Simulation summary

We ran LAK on r²SCAN geometries on an O atom (bonded to 2 Ga and 1 Zn at 1.83 to 1.95 Å) in low-density amorphous structure of InGaZnO₄ at 5.53 grams per cubic centimetre (defect-free, quenched sample 5) (remark: such values missed their lab check; a learned potential made the glass) and found that its ¹⁷O QCC (C_Q) is 4.56 MHz. When the reaction O-H* + O-GaMe2* → (O)2GaMe* + CH4 (later ligand exchange; following O-H* + GaMe3 → O-GaMe2* + CH4; the grafted Ga is bonded to one O and one OH of the surface) on amorphous SiO₂ with a surface OH concentration of 4.1 per nm² (1.45 nm² cell) is calculated with HSE06-D3(BJ)//r²SCAN+rVV10 (remark: r2SCAN+rVV10 missed its lab check on barriers; one patch of a glass that a learned potential made), the activation barrier is 1.29 eV and the ΔE‡_rev (adsorbed products) is 1.48 eV. We ran rev-vdW-DF2 on Ta_Zr in free-standing monolayer 1T-ZrSe₂ (remark: such values missed their lab check) and found that its (+/0) charge transition level above the VBM is 0.26 eV, its (+/0) charge transition level below the CBM is 0.20 eV and its absolute (+1/0) transition level (vacuum level = 0) is -5.50 eV. When a Si atom (in HISi; bonded to H and I, and to O and Ru of the surface) of reacted SiH2I2 (split into HISi (on O and Ru), H (on Ru) and I (on Ru)) on Ru(0001), with a quarter layer of O in hcp hollows (2×2) (coverage 0.99 per nm²) is calculated with r²SCAN ΔSCF on r²SCAN+rVV10 geometries (remark: not checked against measurements; other products may be lower), the Si 2p3/2 core-level shift (CLS) referenced to Si with 2 H and 2 I neighbors in the free SiH₂I₂ molecule, with the adsorbate-free substrate's work function added is -2.79 eV, the Si 2p3/2 initial-state CLS (vs. Si bonded to 2 H and 2 I in gas-phase SiH₂I₂, adsorbate-free surface work function added) is -0.37 eV and the final-state (screening) part of the Si 2p3/2 shift (relative to Si bonded to 2 H and 2 I in gaseous SiH2I2, after adding the adsorbate-free surface's work function) is -2.42 eV. We ran rev-vdW-DF2//r²SCAN+rVV10 on the reaction Ta(NMe2)5 → Ta(NMe2)4* + NMe2* (Ta(NMe2)5 = pentakis(dimethylamido)tantalum) at a full inhibitor layer of butanethiol (bound by BuSH → C4H9* + S* + ½ H2; 2.7 per nm²) on clean (110) facet of W (1.48 nm² cell) (remark: not checked against measurements; a product has no bond to the surface, and might desorb; the inhibitors move aside, over an unknown barrier) and found that its ΔE_rxn (separated reactants → adsorbed products) is 0.22 eV. When Mg on In's site near the interface of amorphous Al2O3 on amorphous In3GaZn2O8 (2.4 Å into the amorphous In3GaZn2O8 from interface 1) is calculated with HISS (remark: one site in one model; a metastable level in HSE06; the glass itself may hold the carrier; includes a wider rearrangement of the stack; the same calculation in HSE06 missed its lab check), the +1/0 CTL referenced to the VBM of amorphous In₃GaZn₂O₈ is 2.48 eV. When an intermediate of the gas-phase ligand exchange HfCl4 + SiH2Cl2 → HfHCl3 + SiHCl3 (singlet, with both the old and the new bonds) is calculated with PBE0-D3(BJ)//ωB97X-D3(BJ) (remark: not checked against measurements), the enthalpy change from the free reactants at 298 K is 82.2 kJ/mol. When BaCu2Sb2 (P4/nmm) (r2SCAN structure) is calculated with r²SCAN with spin–orbit coupling + Boltzmann transport with a constant relaxation time (remark: the same calculation in r2SCAN missed its lab check on Hall coefficients for a constant mean free path; so anisotropic that a polycrystal's value can lie far from the mean), the low-field Hall coefficient R0 for H ∥ a at T = 295 K is 5.56 ×10⁻¹⁰ m³/C, the ordinary Hall coefficient R0 in the low-field limit (T = 295 K, H ∥ c, negative for electrons) is 1.62 ×10⁻¹⁰ m³/C and the ordinary Hall coefficient R0 in the weak-field limit at 295 K, averaged over directions (negative for electron-like carriers) is 4.25 ×10⁻¹⁰ m³/C. We ran DFT-HSE06 on gallium-site magnesium (Mg_Ga) in GaN (charge 0, spin 1/2, about C1 symmetry, nucleus: Ga with 4 N at 1.91 to 1.96 Å, 1.91 Å from the atom with the most spin, mean of 2 alike, the lower in isotropic coupling's size of 2 such) (remark: may not be the lowest state of this charge; the cell is far too small for this state) and found that its CQ(⁶⁹Ga) is -11.5 MHz, its EFG asymmetry parameter η is 0.18, its atomic spin population (Voronoi partitioning) is -0.002 electrons, its PAW-sphere s spin population of the atom is -0.002 electrons, its l = 1 component of the spin population in the atom's PAW sphere is -0.002 electrons and its d-orbital spin population in the atom's PAW sphere is 0.003 electrons. We ran r²SCAN-D4/SMD//B3LYP-D4 on the oxidation of GeH(SiH₃)₂-GeH₃ (a cluster analogue of SiGe) at its Ge-Ge linkage by H₂O₂ in aqueous media (3 further explicit waters, etchant at 1 mol/L, one-step oxidation) (remark: this method missed its lab check) and found that its G(reactant complex) − G(separated reactants) at 25 °C is 29.2 kJ/mol, its Gibbs energy of the transition state relative to the separated reactants (2 Ge-O bonds form, Ge-Ge breaks, O-O breaks and 4 H transfers, 25 °C) is 115.7 kJ/mol and its Gibbs free energy change from the separated reactants to the product complex at 25 °C is -310.6 kJ/mol. We ran r²SCAN ΔSCF on r²SCAN+rVV10 geometries on an O atom (bonded to C, and to Cu of the surface) of intact adsorbed acetic acid on uncovered (111) face of copper (coverage 1.14 per nm²) and found that its O 1s BE (vs. EF, one-point calibration to experiment) is 532.20 eV. When off-center substitutional Pt at the Ti site in TiSi₂ (Cmcm, no. 63) is calculated with PBEsol + defect scattering theory (remark: not checked against measurements), the orientationally averaged specific residual resistivity (dilute limit) is 110 μΩ cm per at.%.